Simulation summary

- SrAl2S4 (strontium thioaluminate) [I422], (110) biaxial strain, ε = -0.8%: PET-OMat-S (machine-learned potential) energy relative to the unstrained structure 0.858 meV per atom, average in-plane normal stress (+ tensile, − compressive) -0.724 GPa
- Y2O2Te (yttrium oxytelluride) [I4/mmm], (110) biaxial strain, ε = +0.8%: r2SCAN energy relative to the unstrained structure 1.204 meV per atom, average in-plane normal stress (+ tensile, − compressive) 1.380 GPa